Simulation summary

| crystal | symmetry | functional | result |
|---|---|---|---|
| Ca6Bi3As | P2_1/c | r²SCAN+rVV10 | arsenic 4p occupation number per atom 5.0; As 4p-band center vs. VBM (occupied states) -1.72 eV |
| C10H16N10S2Zn | C2/c | r²SCAN+rVV10 | zinc 3d occupation number per atom 9.9; Zn 3d-band center vs. VBM (occupied states) -5.11 eV; carbon 2p occupation number per atom 2.6; C 2p-band center vs. VBM (occupied states) -4.85 eV; nitrogen 2p occupation number per atom 3.6; N 2p-band center vs. VBM (occupied states) -4.51 eV |
| Gd5As2O10I | C2/m | r2SCAN | arsenic 4p occupation number per atom 1.8; As 4p-band center vs. VBM (occupied states) -4.28 eV; oxygen 2p occupation number per atom 4.9; O 2p-band center vs. VBM (occupied states) -2.96 eV; iodine 5p occupation number per atom 5.3; I 5p-band center vs. VBM (occupied states) -1.88 eV |
| Au3Ga2Te4 | C2/c | r²SCAN+rVV10 | gold 5d occupation number per atom 9.6; occupied Au 5d band centre relative to EF -4.27 eV; gallium 4s occupation number per atom 1.2; occupied Ga 4s band centre relative to EF -6.54 eV; gallium 4p occupation number per atom 2.0; tellurium 5s occupation number per atom 1.8 |
| ScZr2Pd | I4/mmm | r2SCAN | scandium 3d occupation number per atom 1.7; occupied Sc 3d band centre relative to EF -1.65 eV; zirconium 4d occupation number per atom 3.2; occupied Zr 4d band centre relative to EF -1.33 eV; palladium 4d occupation number per atom 9.2; occupied Pd 4d band centre relative to EF -3.75 eV |
| Sr2MnPt7P3 | I-4m2 | r2SCAN | manganese 3d occupation number per atom 5.4; occupied Mn 3d band centre relative to EF -3.06 eV; platinum 5d occupation number per atom 9.0; occupied Pt 5d band centre relative to EF -3.61 eV; phosphorus 3p occupation number per atom 3.8; occupied P 3p band centre relative to EF -4.65 eV |
| Ca6Cu2Si7 | C2/m | r2SCAN | copper 3d occupation number per atom 9.7; occupied Cu 3d band centre relative to EF -3.53 eV; silicon 3p occupation number per atom 3.5; occupied Si 3p band centre relative to EF -2.40 eV |
| Ba2MgTe3 | Pnma | r²SCAN+rVV10 | barium 5p occupation number per atom 6.0; Ba 5p-band center vs. VBM (occupied states) -12.85 eV; tellurium 5s occupation number per atom 1.9; Te 5s-band center vs. VBM (occupied states) -9.80 eV; tellurium 5p occupation number per atom 5.4; Te 5p-band center vs. VBM (occupied states) -1.39 eV |
| Cs4KReO6 | C2/m | r2SCAN | oxygen 2p occupation number per atom 5.0; O 2p-band center vs. VBM (occupied states) -1.61 eV |
| C14H14MnN10 | P-1 | r²SCAN+rVV10 | hydrogen 1s occupation number per atom 0.6; H 1s-band center vs. VBM (occupied states) -6.51 eV |
| La3Cu2Zn2Si4 | Immm | r2SCAN | zinc 3d occupation number per atom 9.9; occupied Zn 3d band centre relative to EF -7.87 eV; silicon 3p occupation number per atom 3.3; occupied Si 3p band centre relative to EF -2.79 eV |
| K8Sb2Se | Immm | r²SCAN+rVV10 | potassium 3p occupation number per atom 6.0; K 3p-band center vs. VBM (occupied states) -14.89 eV; antimony 5s occupation number per atom 1.8; Sb 5s-band center vs. VBM (occupied states) -7.29 eV; antimony 5p occupation number per atom 4.8; Sb 5p-band center vs. VBM (occupied states) -0.41 eV |
| La2Pd3Ga4Ge | P-4m2 | r2SCAN | lanthanum 5d occupation number per atom 2.0; occupied La 5d band centre relative to EF -2.39 eV; lanthanum 4f occupation number per atom 0.2; occupied La 4f band centre relative to EF -1.75 eV; palladium 4d occupation number per atom 9.2; occupied Pd 4d band centre relative to EF -3.39 eV |
| Ba2Zn5Sn3 | Ibam | r2SCAN | tin 5p occupation number per atom 3.9; occupied Sn 5p band centre relative to EF -2.39 eV |
| Zr2Cr4Zn3C3 | C2/c | r2SCAN | carbon 2p occupation number per atom 3.3; occupied C 2p band centre relative to EF -4.27 eV |
| Sc6C2O | C2/m | r2SCAN | scandium 3d occupation number per atom 1.7; occupied Sc 3d band centre relative to EF -1.95 eV; carbon 2p occupation number per atom 3.5; occupied C 2p band centre relative to EF -2.66 eV; oxygen 2p occupation number per atom 5.0; occupied O 2p band centre relative to EF -6.42 eV |
| Tl3LaO6 | P2_1/m | r2SCAN | lanthanum 4f occupation number per atom 0.2; La 4f-band center vs. VBM (occupied states) -1.19 eV; oxygen 2p occupation number per atom 4.9; O 2p-band center vs. VBM (occupied states) -1.78 eV |
| HfTaMo6 | Amm2 | r2SCAN | hafnium 5d occupation number per atom 3.1; occupied Hf 5d band centre relative to EF -2.10 eV; tantalum 5d occupation number per atom 3.9; occupied Ta 5d band centre relative to EF -2.25 eV; molybdenum 4d occupation number per atom 5.2; occupied Mo 4d band centre relative to EF -2.32 eV |
| YAg2CuF8 | P-1 | r²SCAN+U | silver 4d occupation number per atom 9.6; occupied Ag 4d band centre relative to EF -1.77 eV; yttrium 4d occupation number per atom 0.9; occupied Y 4d band centre relative to EF -4.66 eV; copper 3d occupation number per atom 9.1; occupied Cu 3d band centre relative to EF -4.05 eV |
| C12H14I6N2 | P-1 | r²SCAN+rVV10 | iodine 5p occupation number per atom 5.2; I 5p-band center vs. VBM (occupied states) -1.42 eV |
| K2TiMo3O12 | R-3m | r2SCAN | potassium 3p occupation number per atom 6.0; K 3p-band center vs. VBM (occupied states) -12.06 eV; titanium 3d occupation number per atom 1.9; Ti 3d-band center vs. VBM (occupied states) -2.81 eV; molybdenum 4d occupation number per atom 3.3; Mo 4d-band center vs. VBM (occupied states) -4.08 eV |
| YRhGa4 | Pmma | r2SCAN | gallium 4p occupation number per atom 2.1; occupied Ga 4p band centre relative to EF -4.01 eV |
| Nb2FeCo3 | P6_3/mmc | r2SCAN | niobium 4d occupation number per atom 4.4; occupied Nb 4d band centre relative to EF -2.45 eV; iron 3d occupation number per atom 6.7; occupied Fe 3d band centre relative to EF -3.15 eV; cobalt 3d occupation number per atom 7.8; occupied Co 3d band centre relative to EF -2.59 eV |
| Cs5U2S4AtCl8 | Immm | r²SCAN+rVV10 | cesium 5p occupation number per atom 6.0; Cs 5p-band center vs. VBM (occupied states) -8.07 eV; uranium 6d occupation number per atom 2.3; uranium 5f occupation number per atom 2.8; U 5f-band center vs. VBM (occupied states) -0.88 eV; sulfur 3p occupation number per atom 4.2 |